We ran DFT (r2SCAN) on the 7 In atoms in amorphous InGaZnO_x (In/Ga/Zn molar ratio 1/3/6) (non-defective cell, melt-quench realization 6) (remark: not checked against measurements; a learned potential made the glass) and found that its mean initial-state In 1s binding-energy shift (of the 4 bonded to 5 O, relative to the mean of all) is 0.14 eV and its mean initial-state In 1s binding-energy shift (of the 3 bonded to 6 O, relative to the mean of all) is -0.18 eV.